First-principles data

compound  space group  theory  compression modulus [GPa]
Na2Rh12Si7  P-6  DFT-r2SCAN  185